First-principles data

r2SCAN run on Ni2Si (space group Pnma), interstitial B, most stable site, B next to 5 Ni and 3 Si finished: nearest B–Ni separation = 1.88 angstrom, nearest B–Si separation = 2.04 angstrom, distance between the B atom and the closest Ni site of the perfect lattice = 1.44 angstrom